As<sub>Si</sub> in beta-Si<sub>3</sub>N<sub>4</sub> (spin state with total moment 1 μB for defect charge -2 and 0 μB for defect charge -3) was studied in DD-r2SCAN (remark: it has rearranged away from the named sites; one charge is never the lowest (negative U); such barriers missed their lab check, and real ones can be far lower), where its classical barrier for electron capture at charge state -2 (configuration-coordinate diagram) equals 0.03 eV and its Marcus barrier for electron capture in charge state -2 equals 0.02 eV. Ba<sub>Hf</sub> in m-HfO<sub>2</sub> (spin state with total moment 1 μB for defect charge +1 and 0 μB for defect charge 0) was studied in hybrid DFT (HSE06) (remark: the host also self-traps holes; from an extrapolated curve; such barriers missed their lab check, and real ones can be far lower), where its classical h⁺ capture barrier (CCD curve crossing, q<sub>initial</sub> = 0) equals 0.03 eV and its Marcus barrier for hole capture in charge state 0 equals 0.05 eV. Ta<sub>i</sub> in 4H-SiC (spin state with total moment 0 μB for defect charge +3 and 1 μB for defect charge +2) was studied in DD-r2SCAN (remark: from an extrapolated curve; such barriers missed their lab check, and real ones can be far lower), where its classical barrier for electron capture at charge state +3 (configuration-coordinate diagram) equals 2.11 eV. Within hybrid DFT (HSE06), Se<sub>O</sub> in ZnGaInO<sub>4</sub> [P2/m] (cation-ordered structure, O site coordinated by 1 Ga + 3 In (mean distance 2.15 Å), total magnetic moment 0 μB for q = +4 and 1 μB for q = +3) (remark: it has rearranged away from the named sites; one charge is never the lowest (negative U); an unsure charge correction; from an extrapolated curve; such barriers missed their lab check, and real ones can be far lower) is found to have a classical barrier for electron capture at charge state +4 (configuration-coordinate diagram) of 0.01 eV, a Marcus barrier for electron capture in charge state +4 of 0.03 eV and a Marcus barrier for hole capture in charge state +3 of 0.00 eV. Be on Si's site in diamond cubic Si [Fd-3m] (net spin 1 μB at charge -1 and 0 μB at charge -2) was studied in HISS (remark: such barriers missed their lab check, and real ones can be far lower), where its classical barrier for electron capture at charge state -1 (configuration-coordinate diagram) equals 0.24 eV, its Marcus barrier for electron capture in charge state -1 equals 0.41 eV and its Marcus barrier for hole capture in charge state -2 equals 0.15 eV. Interstitial K in α-quartz SiO2 [P3221] (net spin 1 μB at charge 0 and 0 μB at charge -1, in a metastable form at charge 0) was studied in DD-r2SCAN (remark: one charge is never the lowest (negative U); such barriers missed their lab check, and real ones can be far lower), where its classical barrier for electron capture at charge state 0 (configuration-coordinate diagram) equals 0.39 eV and its Marcus barrier for electron capture in charge state 0 equals 0.06 eV. Within DD-r2SCAN, K on Ga's site in wurtzite GaN [P63mc] (net spin 1 μB at charge -1 and 0 μB at charge -2) (remark: from an extrapolated curve; such barriers missed their lab check, and real ones can be far lower) is found to have a classical h⁺ capture barrier (CCD curve crossing, q<sub>initial</sub> = -2) of 0.72 eV.